Computed values

## bare Ru(0001) surface, C atom (in CH3; bonded to 3 H, and to 3 Ru of the surface) of reacted Pt(MeCp)Me3 (split into C2H6Pt (on Ru), C6H7 (on Ru) and CH3 (on Ru)), coverage 0.99 × 10¹⁴ cm⁻²
r2SCAN on r2SCAN+rVV10 geometries results
remark: other products may be lower
initial-state Bader charge of C (no core hole): -0.47 e
QTAIM charge of C in the presence of the core hole, including the hole's charge: -1.19 e
gain in QTAIM electron population of the adsorbate due to the core hole (exaggerates the charge transfer): 0.77

## α-cristobalite SiO₂(101) surface with 4.9 single silanol groups per nm², C atom (bonded to 2 H, C and Al; one of 3 alike) of intact adsorbed AlEt3, coverage 0.61 × 10¹⁴ cm⁻²
r2SCAN on r2SCAN+rVV10 geometries results
initial-state Bader charge of C (no core hole): -0.58 e
QTAIM charge of C in the presence of the core hole, including the hole's charge: -1.27 e
gain in QTAIM electron population of the adsorbate due to the core hole (exaggerates the charge transfer): 0.06
max–min spread in initial-state C 1s chemical shifts among like atoms: 0.44 eV

## HfO₂(1̄11) (monoclinic, hydroxylated, 2.3 terminal OH nm⁻² + 2.3 bridging OH nm⁻²), C atom (in C3H7Cl2Si; bonded to 2 H, C and Si) of the adsorbed product of the step O-H* + Si(nPr)Cl3 → O-Si(nPr)Cl2* + HCl, coverage 0.76 × 10¹⁴ cm⁻²
r2SCAN on r2SCAN+rVV10 geometries results
remark: the product may have lower forms
initial-state Bader charge of C (no core hole): -0.64 e
QTAIM charge of C in the presence of the core hole, including the hole's charge: -1.35 e
gain in QTAIM electron population of the adsorbate due to the core hole (exaggerates the charge transfer): 0.16

## bare Mo(110) surface, C atom (bonded to H and 2 C, and to Mo of the surface; C-C 1.44 to 1.46 Å, C-surface Mo 2.46 Å) of intact adsorbed PhSH, coverage 0.89 × 10¹⁴ cm⁻²
r2SCAN on r2SCAN+rVV10 geometries results
remark: at best metastable, as a reacted form is lower
initial-state Bader charge of C (no core hole): -0.26 e
QTAIM charge of C in the presence of the core hole, including the hole's charge: -1.24 e
gain in QTAIM electron population of the adsorbate due to the core hole (exaggerates the charge transfer): 0.85

## clean NiAl(110) surface, C atom (in C4F4; bonded to F and 2 C) of reacted hexafluorobutadiene (split into 2 × F (on Al) and C4F4 (on Al and Ni)), coverage 1.08 × 10¹⁴ cm⁻²
r2SCAN on r2SCAN+rVV10 geometries results
remark: other products may be lower
initial-state Bader charge of C (no core hole): 0.33 e
QTAIM charge of C in the presence of the core hole, including the hole's charge: -0.63 e
gain in QTAIM electron population of the adsorbate due to the core hole (exaggerates the charge transfer): 0.81

## zincblende boron nitride, pair made of a H interstitial defect and C substituting for B, charge 0, atom: C with 1 H at 1.08 Å and 3 N at 1.48 Å, part of the defect
r2SCAN results
ground-state partial charge on carbon from Bader analysis: 0.64 e

## clean RuAl(110) surface, C atom (in C2CoNO3; bonded to O and Co, and to 2 Ru and Al of the surface) of reacted Co(CO)3(NO) (split into C2CoNO3 (on Al and Ru) and CO (on Ru)), coverage 1.00 × 10¹⁴ cm⁻²
r2SCAN on r2SCAN+rVV10 geometries results
remark: other products may be lower
initial-state Bader charge of C (no core hole): 0.41 e
QTAIM charge of C in the presence of the core hole, including the hole's charge: -0.28 e
gain in QTAIM electron population of the adsorbate due to the core hole (exaggerates the charge transfer): 1.07

## clean m-ZrO₂(1̄11), C atom (bonded to 3 H and C; one of 2 alike) of intact adsorbed Ru(EtCp)2, coverage 0.75 × 10¹⁴ cm⁻²
r2SCAN on r2SCAN+rVV10 geometries results
initial-state Bader charge of C (no core hole): 0.01 e
QTAIM charge of C in the presence of the core hole, including the hole's charge: -1.11 e
gain in QTAIM electron population of the adsorbate due to the core hole (exaggerates the charge transfer): 0.07
max–min spread in initial-state C 1s chemical shifts among like atoms: 0.20 eV

## alpha-aluminum oxide, pair made of interstitial O and C substituting for Al, charge +1, atom: C with 4 O at 1.38 to 1.42 Å, part of the defect
r2SCAN results
ground-state partial charge on carbon from Bader analysis: 2.12 e

## clean Si(100)-p(2×2) with buckled dimers, C atom (bonded to H and 2 C; one of 3 alike) of intact adsorbed pyridine, coverage 0.85 × 10¹⁴ cm⁻²
r2SCAN on r2SCAN+rVV10 geometries results
remark: less sure, as electrons probably drifted into a level that the hole pulls down
QTAIM charge of C in the presence of the core hole, including the hole's charge: -1.23 e
gain in QTAIM electron population of the adsorbate due to the core hole (exaggerates the charge transfer): 0.47

## 4H-silicon carbide (space group P6₃mc), Zn substituting for Si, 4H polytype, charge -2, on the Si site with 4 C at 1.89 to 1.90 Å, atom: C with 3 Si at 1.82 Å and 1 Zn at 2.03 Å, 2.0 Å from the defect
r2SCAN results
ground-state partial charge on carbon from Bader analysis: -2.62 e
change in C Bader charge relative to the perfect crystal: 0.15 e

## bare Co(0001) surface, C atom (bonded to 3 H and Si; one of 3 alike) of intact adsorbed SiMe3(NMe2), coverage 1.19 × 10¹⁴ cm⁻²
r2SCAN on r2SCAN+rVV10 geometries results
initial-state Bader charge of C (no core hole): -0.80 e
max–min spread in initial-state C 1s chemical shifts among like atoms: 0.15 eV

## Ir(111), with a quarter layer of O in fcc hollows (2×2), C atom (bonded to 3 H and C; one of 2 alike) of intact adsorbed iPrOH, coverage 0.98 per nm²
r2SCAN on r2SCAN+rVV10 geometries results
initial-state Bader charge of C (no core hole): 0.05 e
max–min spread in initial-state C 1s chemical shifts among like atoms: 0.14 eV

## clean TiN(100) surface, C atom (bonded to 2 H, O and C) of intact adsorbed SiMe3(OEt), coverage 0.86 × 10¹⁴ cm⁻²
r2SCAN on r2SCAN+rVV10 geometries results
remark: the hole is probably overscreened in this small cell
QTAIM charge of C in the presence of the core hole, including the hole's charge: -0.61 e
gain in QTAIM electron population of the adsorbate due to the core hole (exaggerates the charge transfer): 0.58

## bare W(110), C atom (in C8H10O2Ru; bonded to 3 C and Ru; one of 2 alike) of the adsorbed product of the step Ru(dmbd)(CO)3 → Ru(dmbd)(CO)2* + CO* (dmbd = 2,3-dimethylbutadiene), coverage 0.88 per nm²
r2SCAN on r2SCAN+rVV10 geometries results
remark: the product may have lower forms; a charge-transfer final state, so the main line may lie higher
QTAIM charge of C in the presence of the core hole, including the hole's charge: -1.21 e
gain in QTAIM electron population of the adsorbate due to the core hole (exaggerates the charge transfer): 0.85

## pristine am-InGaZnO₄ surface, C atom (in C2H6Al; bonded to 3 H and Al, and to Zn of the surface) of reacted AlMe3 (split into C2H6Al (on O and Zn) and CH3 (on In)), coverage 0.86 × 10¹⁴ cm⁻²
r2SCAN on r2SCAN+rVV10 geometries results
remark: one small patch, and a learned potential made the glass; other products may be lower
initial-state Bader charge of C (no core hole): -0.77 e
QTAIM charge of C in the presence of the core hole, including the hole's charge: -1.39 e
gain in QTAIM electron population of the adsorbate due to the core hole (exaggerates the charge transfer): 0.21